Simulation summary

BaTeSe3 (space group Pnma, orthorhombic) by r2SCAN+rVV10 => density-of-states mass of conduction electrons 0.84 m_0, effective density of states in the conduction band at 300 K 1.9e+19 cm⁻³, splitting between the lowest and second-lowest conduction bands 0.11 eV, mh 0.95 m_0, hole density-of-states effective mass 4.1 m_0, hole effective density of states (Nv) at 300 K 2.1e+20 cm⁻³